First-principles data

According to harmonic transition-state theory on RPBE//rev-vdW-DF2, *SiHF3 → *SiHF2 + *F over Mo(110) (remark: the path may rise further; it probably has a faster way to split; only an estimate, as no saddle converged; the reactant is unbound in this method, so this means little) has a log10 of the forward rate constant in s⁻¹ (200 °C) of 12.7, a log10 of the forward rate constant in s⁻¹ (300 °C) of 12.7 and a log10 of the forward rate constant in s⁻¹ (400 °C) of 12.6.
According to harmonic transition-state theory on optB88-vdW//rev-vdW-DF2, MoO2(HCl)NCl_ads → MoO2NCl_ads + HCl_ads on Mo2N(001) (β phase, Mo/N surface termination) (remark: the same calculation in rev-vdW-DF2 missed its lab check on barriers; only an estimate, as no saddle converged) has a log10 of the forward rate constant in s⁻¹ (200 °C) of 9.7, a log10 of the forward rate constant in s⁻¹ (300 °C) of 10.1, a log10 of the forward rate constant in s⁻¹ (400 °C) of 10.4 and a log10 of the backward rate constant in s⁻¹ (300 °C, per site at unit coverages) of 8.4.
According to harmonic transition-state theory on rev-vdW-DF2, *CH3CHNHCH3 → *CH3CNHCH3 + *H over Rh(111) (remark: this method missed its lab check on barriers) has a log10 of the forward rate constant in s⁻¹ (200 °C) of 8.9, a log10 of the forward rate constant in s⁻¹ (300 °C) of 9.6, a log10 of the forward rate constant in s⁻¹ (400 °C) of 10.1 and a log10 of the backward rate constant in s⁻¹ (300 °C, per site at unit coverages) of 6.8.
At the harmonic transition-state theory on optB88-vdW//rev-vdW-DF2 level, O abstraction from adsorbed cyclo[CH(O)CHCHCHCH] by the Ir(111) surface to form Cp(ads) and O(ads) (remark: the same calculation in rev-vdW-DF2 missed its lab check on barriers) shows a log10 of the forward rate constant in s⁻¹ (200 °C) of 2.5, a log10 of the forward rate constant in s⁻¹ (300 °C) of 4.4, a log10 of the forward rate constant in s⁻¹ (400 °C) of 5.7 and a log10 of the backward rate constant in s⁻¹ (300 °C, per site at unit coverages) of 0.3.
According to harmonic transition-state theory on optB88-vdW//rev-vdW-DF2, the decomposition of adsorbed SiCl2N(C(CH3)(NCH(CH3)2))(CH(CH3)2) to adsorbed N,N'-diisopropylacetamidinate and adsorbed SiCl2 on the silicon-terminated (111) surface of CoSi2 (iPr-amd: N,N'-diisopropylacetamidinate) (remark: the same calculation in rev-vdW-DF2 missed its lab check on barriers) has a log10 of the forward rate constant in s⁻¹ (200 °C) of 1.7, a log10 of the forward rate constant in s⁻¹ (300 °C) of 3.6, a log10 of the forward rate constant in s⁻¹ (400 °C) of 4.9 and a log10 of the backward rate constant in s⁻¹ (300 °C, per site at unit coverages) of 4.3.
According to harmonic transition-state theory on optB88-vdW//rev-vdW-DF2, the reaction cymene* + O* → cyclo[C(CH(CH2)(CH3))CHCHC(CH3)CHCH]* + OH* on Ru(10-15) (cymene: p-cymene) (remark: the same calculation in rev-vdW-DF2 missed its lab check on barriers) has a log10 of the forward rate constant in s⁻¹ (200 °C, per site at unit coverages) of -2.4, a log10 of the forward rate constant in s⁻¹ (300 °C, per site at unit coverages) of 0.3, a log10 of the forward rate constant in s⁻¹ (400 °C, per site at unit coverages) of 2.2 and a log10 of the backward rate constant in s⁻¹ (300 °C, per site at unit coverages) of -0.2.
At the harmonic transition-state theory on r2SCAN+rVV10//rev-vdW-DF2 level, the reaction SiClF3* → SiF3* + Cl* on Ru/Si-terminated CsCl-type RuSi(110) (remark: the same calculation in rev-vdW-DF2 missed its lab check on barriers) shows a log10 of the forward rate constant in s⁻¹ (200 °C) of 5.0, a log10 of the forward rate constant in s⁻¹ (300 °C) of 6.2, a log10 of the forward rate constant in s⁻¹ (400 °C) of 7.1, a log10 of the backward rate constant in s⁻¹ (300 °C, per site at unit coverages) of 0.2 and a log10 of the reaction probability per collision from the gas (300 °C) of -6.9.
At the harmonic transition-state theory on optB88-vdW//rev-vdW-DF2 level, *CH4 → *CH3 + *H on Al3Ti(110) (Al-terminated) (remark: the same calculation in rev-vdW-DF2 missed its lab check on barriers) shows a log10 of the forward rate constant in s⁻¹ (200 °C) of -5.7, a log10 of the forward rate constant in s⁻¹ (300 °C) of -2.8, a log10 of the forward rate constant in s⁻¹ (400 °C) of -0.8, a log10 of the backward rate constant in s⁻¹ (300 °C, per site at unit coverages) of 2.3 and a log10 of the reaction probability per collision from the gas (300 °C) of -14.1.